Computed values

Formula & System & Theory & Remark & Energy change on moving the solute from a substitutional site in bulk Ru to the most stable segregation site [eV] \\
\hline
hcp Ru (11-22)[1-100] symmetric tilt grain boundary containing Ag & solute concentration at the boundary of 1 atom/0.95 nm² & r2SCAN & this method missed its lab check & -0.47 \\